Calculated properties

formula  symmetry  system  functional  remark  result
molybdenum monophosphide  P-6m2, No. 187  freestanding 1.13 nm (11-20) film, 7 atomic layers, with 5.6 H atoms/nm² adsorbed in an ordered layer on the top face, 300 K, current along [0001]  r2SCAN meta-GGA  not checked against measurements; magnetic here, unlike the bulk, perhaps spuriously; functionals differ widely on its moments  ballistic conductance normalised to width 6.13 G₀/nm; specific ballistic conductance Gb/A 0.419 ×10¹⁵ S/m²; ballistic G/A as a fraction of the bulk value 0.571; relative conductivity σ/σ_bulk (constant-τ approximation, same τ for both) 0.328; percentage of ballistic conductance carried by majority-spin electrons 56 %; ballistic conductance ratio G/G_clean (same crystallographic direction) 0.907
niobium monophosphide  I4_1md, No. 109  freestanding 0.66 nm (112) film, 6 atomic layers, unlike faces with the top one Nb-terminated, with 3.4 H atoms/nm² adsorbed in an ordered layer on the top face, 300 K, current along [1-10]  PBEsol on rescaled r2SCAN geometries  not checked against measurements  ballistic conductance normalised to width 2.68 G₀/nm; specific ballistic conductance Gb/A 0.319 ×10¹⁵ S/m²; ballistic G/A as a fraction of the bulk value 4.43; relative conductivity σ/σ_bulk (constant-τ approximation, same τ for both) 1.83
OsSi  Pm-3m  free-standing 2.97 nm thick (111) film, 35 atomic layers, both faces Si-terminated, 300 K, current along [1-21]  r2SCAN meta-GGA  not checked against measurements  ballistic conductance normalised to width 14.5 G₀/nm; specific ballistic conductance Gb/A 0.378 ×10¹⁵ S/m²; ballistic G/A as a fraction of the bulk value 0.817; relative conductivity σ/σ_bulk (constant-τ approximation, same τ for both) 0.570
platinum dialuminide  Fm-3m, No. 225  freestanding 1.46 nm (110) film, 7 atomic layers, 300 K, current along [001]  RPBE on rescaled r2SCAN geometries  not checked against measurements  ballistic conductance normalised to width 13.2 G₀/nm; specific ballistic conductance Gb/A 0.690 ×10¹⁵ S/m²; ballistic G/A as a fraction of the bulk value 0.768; relative conductivity σ/σ_bulk (constant-τ approximation, same τ for both) 0.554